First-principles data

Formula; Case; Method; Remark; Transition level above valence band (-1/-3) [eV]
β-silicon nitride; germanium–carbon defect pair (Ge(Si)–C(N)); PBE0; some electrons of C_N–Ge_Si(-3) may be the host's own; 5.75